At the r²SCAN level, the (102) face of Al1 Au1 Pt2 in P4/mmm shows a workfunction of 5.2 eV.
According to r²SCAN, F2 La1 O4 Sr1 Ta1 in P-1 has an enthalpy of formation of -3.7 eV/atom.
According to HSE, B2 O6 Sn1 Zr1 in R-3 has a theoretical min. direct gap of 4.59 eV.
According to HSE, As1 I1 Zn2 in Pna21 has a theoretical min. direct gap of 2.32 eV and a theoretical band gap with SOC of 2.17 eV.
According to r²SCAN+rVV10, KSrBi(BO3)2 in P21/m has an enthalpy of formation of -2.4 eV/atom.
At the GGA-PBEsol level, MoO3-II shows a compression modulus of 28 GPa.
According to r²SCAN+rVV10, Cd2 Cu2 In3 Li1 Se8 in Pmm2 has a compression modulus of 52 GPa.
At the r²SCAN level, Hf1 Ir6 Ta1 in Fm-3m shows a volume per atom of 15 Å³/atom.
At the r²SCAN+rVV10 level, the (10-1) surface of Sr2PaN3 in C2/m shows an ionization energy of 2.9 eV.
According to HSE, Al2H6B3C3P5O20 in Cc has a volume per atom of 11 Å³/atom.
According to HSE, CaZr2O5 in Cmcm has a volume per atom of 15 Å³/atom.
At the r²SCAN level, Sr16UTa6TcO24N8 in P1 shows a volume per atom of 15 Å³/atom.